| compound | symmetry | case | functional | remark | result | experiment |
|---|---|---|---|---|---|---|
| GaAlAsSb(11-20) | #156 | 6.3 Å thick | DFT-PBE | - | computed direct gap E<sub>g</sub>,dir 0.667 eV | - |
| Fe<sub>2</sub>Co<sub>4</sub>InAl | #166 | - | DFT-r2SCAN | - | maximum local spin moment 2.951 Bohr magnetons | - |
| Ba2HfZrS3O3 | Cmmm | - | DFT (LDA) | doubtful: it includes the strain energy of another functional's geometry | Ba<sub>2</sub>HfZrO<sub>6</sub>–Ba<sub>2</sub>HfZrS<sub>6</sub> mixing energy (P4/mmm endmembers as reference) 207.9 meV atom⁻¹ | - |
| Zr3TiN4 | Pm-3m | - | DFT-r2SCAN | - | mean density of states in a window of roughly ±0.4 eV centred on E<sub>F</sub> 0.381 states/eV per atom | - |
| FeTeSe | #31 | - | DFT-PBE | doubtful: it includes the strain energy of another functional's geometry | formation energy per atom -0.24 eV atom⁻¹ | - |
| NbSn2 | Fddd | (010) surface, 9.9 Å film | r²SCAN+rVV10 | - | mean density of states in a window of roughly ±0.2 eV centred on E<sub>F</sub> 0.628 states/eV per atom | - |
| Ca<sub>2</sub>CdGe | #69 | Hf replacing Ca (14-fold site), doped with 25% hafnium | DFT-r2SCAN | doubtful: the average over energy may be far from the value at the Fermi level itself, and can even change the other way | mean density of states in a window of roughly ±0.4 eV centred on E<sub>F</sub> 0.396 states/eV per atom | - |
| PtAg(11-20) | #187 | 5.6 Å thick | DFT-PBE | - | average nearest-neighbour interatomic distance 2.691 angstrom; film thickness t from the outermost nuclear positions 4.390 angstrom; shortest interatomic distance d<sub>min</sub> 2.572 angstrom | - |
| FePd | R-3m | - | DFT-PBEsol | - | mean density of states in a window of roughly ±0.4 eV centred on E<sub>F</sub> 0.922 states/eV per atom; spin polarization near the Fermi level -62.20 %; maximum local spin moment 2.832 Bohr magnetons | FePd (P4/mmm): ordered moment = 2.9 μB (for Fe, neutron diffraction) |
| BiSb<sub>3</sub>Te<sub>6</sub> | #6 | atomically thin sheet, 2-layer stack | PBEsol+D3 | - | electron affinity χ 4.44 eV | - |
| ScOs2 | P63/mmc | - | DFT-PBE | - | average volume per atom 16.6 Å³/atom | - |
| chalcopyrite silver gallium sulfide(110) | - | 8.0 Å thick | PBE0@PBE | - | electron affinity χ 3.59 eV | - |